Crystal  System  Method  Remark  Vacancy-hop activation energy relative to Ta self-diffusion (migration barrier difference minus binding energy) [eV]
amorphous Ni$_{50}$Ta$_{50}$ with one Ta atom replaced by Sb  mean over sites  r2SCAN  this method missed its lab check; a learned potential made the glass; only 2 sites gave a value; sites were chosen for an easy hop of the host's atom  -0.36
Be on Ta's site in amorphous Ru37Ta37N26  mean over sites  PBEsol on r2SCAN geometries  not checked against measurements; a learned potential made the glass; some hops differ from the host atom's; only 1 site gave a value; sites were chosen for an easy hop of the host's atom  -2.19
amorphous Ta$_{50}$Si$_{20}$N$_{30}$ with one Ta atom replaced by Ge  mean over sites  RPBE on r2SCAN geometries  not checked against measurements; a learned potential made the glass; only 1 site gave a value; sites were chosen for an easy hop of the host's atom  -1.83
Ti on Ta's site in amorphous Ir45Ta55  mean over sites  PBEsol on r2SCAN geometries  the same calculation in r2SCAN missed its lab check; a learned potential made the glass; only 2 sites gave a value; sites were chosen for an easy hop of the host's atom  -0.13